Calculated properties

- gaseous niobium pentafluoride (NbF5), F atom (bonded to Nb; F-Nb 1.84 Å; one of 3 alike), isolated gas-phase molecule: PBEsol ΔSCF on r2SCAN+rVV10 geometries (remark: its lab check passed, but lacked some of these elements) F 1s core ionization energy (vacuum-level reference, calibrated using one measured peak) 693.24 eV, chemical shift ΔEb of the fluorine 1s binding energy relative to fluorine bonded to hydrogen in HF vapour -1.06 eV
- a shorted capacitor of polar (Pca21) Hf0.5Zr0.5O2 (001) between Al(111) electrodes, 8 cation planes thick, ordered alloy, fcc Al strained to fit the film, abrupt single-domain model, polarization counted from cubic fluorite, at the interface that the polarization points toward: r2SCAN+rVV10 (remark: not checked against measurements; the electrode is strained by up to 6.9%) surface density of contacts between the film's Zr and the electrode's Al 15.1 per nm², shortest Zr(film)–Al(electrode) distance 2.96 angstrom, mean separation of film Zr and electrode Al atoms in contact across the interface 3.09 angstrom
- C in No. 227, nitrogen-vacancy (NV) center (N_C–V_C), charge -2, spin 1/2, about Cs symmetry, nucleus: C with 4 C at 1.53 to 1.55 Å, 2.45 Å from the atom with the most spin, mean of 2 alike, the higher in isotropic coupling's size of 2 such: r2SCAN on HSE06 geometries N↑ − N↓ in the atom's Voronoi cell 0.021 electrons
- free pair of neutral oxygen and tin atoms, CM-frame energies, classical scattering off the repulsive wall of the lowest electronic state found: scalar-relativistic PBE0 (remark: not checked against measurements) elastic momentum-transfer cross section Qm at 100 eV 3.07 Å², elastic momentum-transfer cross section Qm at 300 eV 1.80 Å², elastic momentum-transfer cross section Qm at 1000 eV 0.889 Å², elastic momentum-transfer cross section Qm at 3000 eV 0.404 Å²
- gaseous CrCp2⁺, cation of: bis(cyclopentadienyl)chromium: ωB97M-V//ωB97X-D3(BJ) 2S+1 (ground state) 4
- amorphous In-Ga-Zn-O (In:Ga:Zn = 1:1:2), Zn atom (bonded to 4 O; to 5 O without the defect; 2.35 Å from the defect) at an O vacancy (charge 0; the missing O was bonded to 1 In, 1 Ga and 2 Zn; nearest metals Ga at 1.7 Å, Zn at 1.7 Å, In at 1.8 Å, Zn at 2.3 Å and In at 3.4 Å): LAK on r2SCAN geometries (remark: such values missed their lab check; a learned potential made the glass) ⁶⁷Zn NMR quadrupolar coupling parameter C_Q 28.7 MHz
- beta-Si3N4 in No. 176, N self-interstitial (N_i), charge state -2, total spin 1/2, approximate point group C1: PBEsol on HSE06 geometries (remark: this charge is never the stable one) sum of N atomic spin populations 0.97 electrons, sum of Si atomic spin populations 0.03 electrons
- dissociation step *CCHCO → *CHC + *CO on the (111) facet of Ir: RPBE//rev-vdW-DF2 ETS − EIS, with the adsorbed reactant as initial state 0.69 eV
- gaseous OsBr2, name: osmium dibromide: PBE0-D3(BJ)//ωB97X-D3(BJ) (remark: not checked against measurements) VIE 8.81 eV, adiabatic ionization potential 8.79 eV, electron affinity at the fixed neutral geometry 2.75 eV, EA (adiabatic) 2.78 eV, first VDE of the corresponding monoanion 2.84 eV
- bare bixbyite In2O3(111), reaction HfCl4 → HfCl3* + Cl* (dissociative adsorption), periodic surface cell, 1.78 nm²: rev-vdW-DF2//r2SCAN+rVV10 (remark: not checked against measurements) E(product, best site found) − E(separated reactants) -2.93 eV
- amorphous TiO2 with 4.1 OH per nm², (1,3-cyclohexadiene)(p-cymene)ruthenium adsorbed, 1.46 nm² cell: r2SCAN+rVV10 (remark: one patch of a glass that a learned potential made) shortest Ru–H distance between the molecule and the surface (Ru in the molecule, H in the surface) 2.53 angstrom, Bader net charge of the adsorbate 0.10 e
- the asymmetric 82° grain boundary (-1 3 -2)/(-1 0 1) in C54 TiSi2, with a the shortest axis and c the longest: r²SCAN (remark: a lower structure may exist) excess volume divided by interface area, δV 0.04 angstrom, minimum Si-Si distance 2.42 angstrom, nearest-neighbor Si-Ti distance (shortest) 2.44 angstrom, minimum Ti-Ti distance 2.93 angstrom
- ordered Hf0.5Zr0.5O2 in No. 7, substitutional W on the Hf site (W_Hf), spin state with total moment 2 μB for defect charge -2 and 1 μB for defect charge -3: r²SCAN (remark: one charge is never the lowest (negative U); such values missed their lab check) ΔE_rel at q = -2, initial geometry q = -3 1.14 eV, S (q = -2, from the q = -3 geometry) 50, effective vibrational energy ħΩ of the charge -2 state along the -2/-3 configuration coordinate 18 meV, effective vibrational energy ħΩ of the charge -3 state along the -2/-3 configuration coordinate 16 meV
- F at the Σ7 (321)[-111] symmetric tilt grain boundary in bcc Mo, 1.08 solute atoms per nm²: r²SCAN (remark: this method missed its lab check) solute segregation energy from its most stable site in bulk Mo to the most favourable segregation site (negative for exothermic segregation) -2.70 eV
- the gas-phase reaction InMe2(NEtMe) → InHMe2 + MeN=CHMe: ωB97M-V//PBE0-D3(BJ) (remark: not checked against measurements) ΔH‡ (298 K), one step 130.8 kJ mol⁻¹, ΔG‡ (298 K, 1 bar), one step 135 kJ mol⁻¹, ΔG‡ (500 K, 1 bar), one step 136 kJ mol⁻¹, ΔG‡ (700 K, 1 bar), one step 137 kJ mol⁻¹
- a free-standing (111) film of 8 cation layers cut from cubic P-43m ZrO2, bare, held to its symmetry: r2SCAN+rVV10 (remark: not checked against measurements; keeps its phase only while its symmetry is held) surface stress σs parallel to the 7.22 Å side of the cell (+ tensile, − compressive) 5.33 N/m, in-plane surface stress normal to the 7.22 Å lattice vector (positive = tensile) 5.33 N/m, absolute value of the shear surface stress τxy with x parallel to the 7.22 Å lattice vector 0.00 N/m